{"compound": "Hg3ZnS2Te2", "space_group": "P3m1", "method": "MS2", "computed Eg [eV]": 0.00}
{"compound": "Ta2Mn", "space_group": "I4/mmm", "method": "PET-OMat-S (machine-learned potential)", "C44 [GPa]": 96.17, "Poisson's ratio νH in the Hill approximation": 0.314, "longitudinal wave speed cL in a polycrystal [km s⁻¹]": 4.804, "transverse elastic wave velocity in the polycrystal [km s⁻¹]": 2.501, "Debye temperature ΘD from the average sound velocity [K]": 332.4}
{"compound": "Fe3Si4", "space_group": "C2/m", "system": "without spin polarization", "method": "SCAN", "DOS near EF (about ±0.4 eV) [states/eV per atom]": 0.790}
{"compound": "2H-tungsten diselenide", "space_group": "P6_3/mmc", "method": "RS-DDH", "computed Eg [eV]": 1.40, "experiment": "band gap = 1.2 eV (n-type)"}
{"compound": "tetragonal strontium zirconate", "space_group": "I4/mcm", "system": "external pressure of 3 GPa", "method": "r2SCAN", "harmonic mean of the directional hole effective masses [m0]": 2.530}
{"compound": "RbKP6", "space_group": "P4/mcc", "method": "PBEsol", "me* [m0]": 0.46}
{"compound": "C2H5NO2", "space_group": "P1", "system": "external pressure of 4 GPa", "method": "PBEsol+D3(BJ)", "computed smallest valence-to-conduction band gap at the same k-point [eV]": 5.001}
{"compound": "Na2Sb2SeS3", "space_group": "C2/m", "method": "r2SCAN", "me* [m0]": 0.26}
{"compound": "Ta4Mo3Ir", "space_group": "Pmmm", "system": "+1.6% biaxial strain in the (001) plane", "method": "PET-MAD-S 1.6 (machine-learned potential)", "strain-induced change in total energy [meV atom⁻¹]": 8.415, "average in-plane stress (tensile positive) [GPa]": 4.941}
{"compound": "tetragonal calcium titanate", "system": "-1.5% strain applied along the [110] axis", "method": "HSE06", "average strain perpendicular to the loading direction [%]": 0.300}
{"compound": "PtPdV6Si4", "space_group": "Pm", "system": "-3% strain applied along the [010] axis", "method": "optB88-vdW", "DOS near EF (about ±0.4 eV) [states/eV per atom]": 0.787}
{"compound": "SiSn", "space_group": "P-3m1", "method": "HSE06", "unit-cell parameter a [angstrom]": 4.239, "c-axis length [angstrom]": 13.88, "mass density [g cm⁻³]": 4.514, "average nearest-neighbour interatomic distance [angstrom]": 2.533, "minimum first-shell distance around Si [angstrom]": 2.341, "distance from Si to its farthest first-shell neighbor [angstrom]": 2.615}
{"compound": "copper cadmium germanium sulfide", "space_group": "P1", "method": "WC", "remark": "doubtful: it includes the strain energy of another functional's geometry", "energy relative to the ordered I-42m structure [meV atom⁻¹]": 18.52}
{"compound": "CdPb4S4Se", "space_group": "R3m", "system": "+0.75% strain applied along the [11-20] axis", "method": "GW (G0W0 from r2SCAN)", "computed Eg [eV]": 0.94}
{"compound": "Hf2GeSi2", "space_group": "P4/mbm", "method": "r2SCAN", "DOS near EF (about ±0.2 eV) [states/eV per atom]": 0.643}
{"compound": "Hf5ZrSe8", "space_group": "P1", "system": "+1% axial strain along [001] at fixed cross-section", "method": "PBEsol", "computed Eg [eV]": 0.00}